Within r²SCAN, orthorhombic CrHfCN (Fdd2, no. 43) is found to have a volume of 10.8 Å³ per atom. La2BiAs (P4/mmm) was studied in AM05, where its volume equals 32.1 Å³ per atom.